Bi-doped m-HfO2 (P21/c), 12.5 cat% Bi, with 3.12% compensating O vacancies, no applied stress, one SQS realization with cell contents Hf28Bi4O62 / r2SCAN+rVV10 / mean Bader charge of Bi: 1.97 e / mean Bader charge of Hf: 2.72 e / mean Bader charge of O: -1.35 e
gas-phase reaction SiH3(OiPr) → SiH4 + Me2CO / r2SCAN-D4//PBE0-D3(BJ) (remark: not checked against measurements) / reaction enthalpy at 298 K: 128.2 kJ/mol
amorphous Ga-Zn mixed oxide with a molar Ga-to-Zn ratio of 5:1, O atom (neighbours Ga at 1.86 Å (which has 3 O), Ga at 1.88 Å (4 O), Zn at 1.97 Å (4 O); 2.98 Å from the defect) at an O vacancy (charge +1; the missing O was bonded to 2 Ga and 1 Zn; nearest metals Ga at 1.5 Å, Zn at 2.3 Å, Ga at 2.4 Å, Ga at 3.0 Å and Zn at 3.5 Å) / LAK on r2SCAN geometries (remark: not checked against measurements; a learned potential made the glass; this form is never the stable one in HSE06) / isotropic ¹⁷O hyperfine coupling: -57.2 MHz / principal ¹⁷O hyperfine value (smallest in size): -49.0 MHz / principal ¹⁷O hyperfine value (middle in size): -49.3 MHz / principal ¹⁷O hyperfine value (largest in size): -73.3 MHz
amorphous In-Ga oxide (In:Ga = 3:1), In atom (bonded to 6 O; 3.22 Å from the defect) at interstitial H (charge -1; as a hydroxyl; nearest metals In at 2.5 Å, In at 2.5 Å, In at 2.8 Å, In at 3.0 Å and In at 3.1 Å) / LAK on r2SCAN geometries (remark: such values missed their lab check, which had only other elements; a learned potential made the glass; it may ionize in a larger cell; metals trap two of the electrons, and in HSE06 such forms are almost never as stable as charge +1; includes a lasting rearrangement of the glass) / quadrupole coupling C_Q of ¹¹⁵In: 269 MHz